1. F2 O4 Pb2 S1 (C2/c), (001)-oriented surface, 16.4 Å thick layer: MS0 E_vac − E_VBM 5.9 eV
2. LiN3 (R-3m), (11-20) surface, 9.7 Å film: LAK E_vac − E_VBM 6.2 eV
3. CdHgS2, (100) film, about 10 Å thick ({110} on the underlying cubic axes), with Se for the outermost S: TASK E_vac − E_VBM 5.7 eV
4. Cu1 F3 (C2/m), two-dimensional structure, 2-layer stack: rVV10 E_vac − E_VBM 9.6 eV
5. Br6 Fr2 K1 Y1 (Fm3̄m), (110)-oriented surface, 8.2 Å thick layer: r2SCAN E_vac − E_VBM 6.5 eV
6. Lu2 Te3 (Fddd), (001)-oriented surface, 18.9 Å thick layer: r2SCAN+rVV10 E_vac − E_VBM 5.1 eV
7. In3AlN3P (Cm), (010) surface, 7.1 Å film: PBEsol E_vac − E_VBM 4.3 eV
8. Hf1 S2, Te_S in a sheet, 1 of 24 replaced: HISS E_vac − E_VBM 7.2 eV
9. S1 Sb4 Se1 Te4 (Cm), two-dimensional structure, 1L: HSE06@PBE (remark: doubtful) E_vac − E_VBM 5.0 eV
10. Ag2 Ge1 S3 (P2₁/c), (010)-oriented surface, 9.7 Å thick layer: HSE06 E_vac − E_VBM 6.5 eV
11. zincblende BP (F4̄3m), (110)-oriented surface, 9.6 Å thick layer: PBEsol E_vac − E_VBM 5.6 eV
12. OsTe2 (Pnnm), (010) surface, 16.0 Å film: r2SCAN E_vac − E_VBM 4.8 eV
13. Bi1 Cu1 O3 (P2₁/c), (001)-oriented surface, 4.2 Å thick layer: PBEsol+U E_vac − E_VBM 5.4 eV
14. CuNiSbS3 (P212121), (010) surface, 11.1 Å film: LDA E_vac − E_VBM 5.1 eV
15. RhAsS (P213), (110) surface, 8.1 Å film: r2SCAN+D3(BJ)-ATM E_vac − E_VBM 4.5 eV
16. Bi2 Pb1 Po4 (R3̄m), two-dimensional structure, 1L: SCAN+rVV10 E_vac − E_VBM 5.0 eV
17. Ge1 Si1 Sn2 (P2₁/m), (010)-oriented surface, 8.6 Å film with H-terminated surfaces: LAK E_vac − E_VBM 4.7 eV
18. Bi2 S1 Se2, neutral Vac_Se (3-fold site) in a sheet, 35-atom supercell: WC (remark: doubtful) E_vac − E_VBM 5.7 eV
19. Ba2 Cu2 Se5 Th1 (C2/m), (010)-oriented surface, 8.4 Å thick layer: r2SCAN E_vac − E_VBM 4.2 eV
20. Ge3 S2 Se3 Sn2 (Cm), (010)-oriented surface, 4.0 Å thick layer: TM E_vac − E_VBM 4.9 eV
21. Li1 O2 Rb1 Zn1 (I4̄m2), (100)-oriented surface, 7.0 Å thick layer: HISS E_vac − E_VBM 5.6 eV
22. alpha-RuP₄, (010)-oriented surface, 4.7 Å thick layer: LDA E_vac − E_VBM 5.4 eV
23. S4 Sb6 Te5, neutral Te_S (site 1 of 4) in a sheet, 30-atom supercell: PBEsol (remark: doubtful) E_vac − E_VBM 5.0 eV
24. Cl6 Mg1 V2 (C2/m), two-dimensional structure, 1L: r2SCAN+D3(BJ) (remark: not the ground state) E_vac − E_VBM 5.3 eV